Simulation summary

formula, space group, system, functional, remark, result
one vanadium atom on an unsupported 1H-WSe2 monolayer with a pair of selenium vacancies stacked directly above one another in the two faces, -, -, r2SCAN+rVV10, this method missed its lab check, "E_ads at the most favorable site, referenced to the isolated atom, positive for binding 3.46 eV; energy at the penetration transition state, referenced to the free atom -1.48 eV; energy of the V atom at its global minimum site, bulk V as reference 1.45 eV; saddle-point energy for V permeation through the sheet, relative to bulk V 3.43 eV; energy of the most strongly bound site measured from the adatom state on the pristine sheet -1.92 eV; ETS for penetration vs. adatom on the pristine sheet 0.06 eV"
single Ag atom adsorbed on a free-standing 1H-MoS2 monolayer containing one substitutional Nb at one Mo site, -, -, r2SCAN+rVV10, this method missed its lab check, "E_ads at the most favorable site, referenced to the isolated atom, positive for binding 2.34 eV; energy at the penetration transition state, referenced to the free atom 4.76 eV; energy of the Ag atom at its global minimum site, bulk Ag as reference 0.83 eV; saddle-point energy for Ag permeation through the sheet, relative to bulk Ag 7.93 eV; energy of the most strongly bound site measured from the adatom state on the pristine sheet -1.47 eV; ETS for penetration vs. adatom on the pristine sheet 5.63 eV"
one Cu atom on defect-free freestanding single-layer 1T-HfS2, -, -, rev-vdW-DF2 on r2SCAN+rVV10 geometries, the same calculation in r2SCAN+rVV10 missed its lab check, "E_ads at the most favorable site, referenced to the isolated atom, positive for binding 2.53 eV"
free-standing pristine h-BN monolayer with one Co adatom, -, -, RPBE on r2SCAN+rVV10 geometries, the same calculation in r2SCAN+rVV10 missed its lab check, "E_ads at the most favorable site, referenced to the isolated atom, positive for binding 0.00 eV; energy at the penetration transition state, referenced to the free atom 4.53 eV"
single Ta atom adsorbed on a free-standing 1H-MoS2 monolayer containing one substitutional Nb at one Mo site, -, -, RPBE on r2SCAN+rVV10 geometries, the same calculation in r2SCAN+rVV10 missed its lab check; a lower state that displaces an atom of the sheet isn't counted, "E_ads at the most favorable site, referenced to the isolated atom, positive for binding 4.08 eV; energy of the most strongly bound site measured from the adatom state on the pristine sheet -1.77 eV"
single Cu atom on unsupported pristine single-layer graphene at 4% equibiaxial tensile strain, -, -, r2SCAN+rVV10, this method missed its lab check, "E_ads at the most favorable site, referenced to the isolated atom, positive for binding 0.78 eV; energy at the penetration transition state, referenced to the free atom 5.95 eV; energy of the Cu atom at its global minimum site, bulk Cu as reference 3.36 eV; saddle-point energy for Cu permeation through the sheet, relative to bulk Cu 10.08 eV"
single Zr atom on freestanding graphene with a four-atom vacancy (one C atom and its three neighbours missing), -, -, HSE06+rVV10 on r2SCAN+rVV10 geometries, the same calculation in r2SCAN+rVV10 missed its lab check, "E_ads at the most favorable site, referenced to the isolated atom, positive for binding 7.35 eV; energy at the penetration transition state, referenced to the free atom -7.05 eV; energy of the most strongly bound site measured from the adatom state on the pristine sheet -5.34 eV; ETS for penetration vs. adatom on the pristine sheet -5.04 eV"
copper, "Fm-3m, cubic", "W-H pair (W on Cu's site and interstitial H), 108-site supercell, pair separation 3.23 Å, 3 common host neighbors, H coordinated by 6 Cu", PBEsol on rescaled r2SCAN geometries, not checked against measurements, pair binding energy (positive when binding is favorable) -0.137 eV